formula	case	method	change in total supercell magnetisation on introducing a vacancy [μB]
α-MnMoO4	neutral oxygen vacancy defect	r2SCAN meta-GGA	0.00